First-principles data

## Rb6Mo2O9 (Fm-3m)
r2SCAN results
magnetic moment: 0.00 μB/atom

## Ba₂₀O₁₉(O₂) (I4/m)
r2SCAN results
magnetic moment: 0.00 μB/atom

## Sr₄Ca₆(O₂)(PO₄)₆ (P3)
r2SCAN results
magnetic moment: 0.00 μB/atom

## Zn₁₅Ti₁₆OsO₄₈ (R3)
r²SCANh results
magnetic moment: 0.00 μB/atom

## BiZn₆IO₁₂ (Pa3̄)
r²SCAN+rVV10 results
magnetic moment: 0.00 μB/atom

## MgInAsTe (Pmn2₁)
r²SCANh results
magnetic moment: 0.00 μB/atom

## CdGa₂GeAs₄ (I4̄2m)
r2SCAN results
magnetic moment: 0.00 μB/atom

## Na₂CuAl₃Si₃ (Imm2)
r2SCAN results
magnetic moment: 0.00 μB/atom

## BeRh₂O₄ (Pnma)
r²SCANh results
magnetic moment: 0.00 μB/atom

## Ba₂Ca(O₂)₃ (C2/c)
r2SCAN results
magnetic moment: 0.00 μB/atom

## Ta₂NbC₂S (P6₃/mmc)
r2SCAN results
magnetic moment: 0.00 μB/atom

## NiPdIn₂ (Fm3̄m)
r2SCAN results
magnetic moment: 0.00 μB/atom

## BeSi₄O₉ (C2)
HSEsol results
magnetic moment: 0.00 μB/atom

## BiSbSe2S2 (Cmc21)
r²SCAN+rVV10 results
magnetic moment: 0.00 μB/atom

## SbIF₂ (Pmn2₁)
r²SCAN+rVV10 results
magnetic moment: 0.00 μB/atom

## LaAsN2 (P21/c)
r2SCAN results
magnetic moment: 0.00 μB/atom

## Ag₂ScS₂Cl (P3̄m1)
r2SCAN results
magnetic moment: 0.00 μB/atom

## AgPt₅F₂₈ (P1̄)
r2SCAN results
remark: the magnetic order is undecided
magnetic moment: 0.21 μB/atom

## TiRu₂OsAl₂ (Pmma)
r2SCAN results
magnetic moment: 0.00 μB/atom

## Zr₈In (I4/mmm)
r2SCAN results
magnetic moment: 0.00 μB/atom

## GdSb17As6TeS35 (P1)
r²SCAN+rVV10 results
remark: the magnetic order is undecided
magnetic moment: 0.12 μB/atom

## Ba₃BiBO₃ (P6₃/mmc)
HSE06 results
magnetic moment: 0.00 μB/atom

## Sn₂P₂Se₆ (tin hexaselenohypodiphosphate) (R3̄)
r2SCAN results
magnetic moment: 0.00 μB/atom

## Zr₂BN (P6₃/mmc)
r2SCAN results
magnetic moment: 0.00 μB/atom